{"compound": "α-Al2S3", "system": "neutral O interstitial defect, 30-atom cell", "experimental value": "undoped Al2S3 (P61): band gap 4.1 eV", "method": "HSE06@PBE", "calculated widest gap near the Fermi level [eV]": 4.013, "calculated gap between filled and empty levels [eV]": 4.013}
{"compound": "4H-SiC", "space_group": "P63mc", "system": "(10-10) surface, 5.4 Å film, hydrogen-capped", "method": "PBE0@PBE", "electron affinity [eV]": 1.2}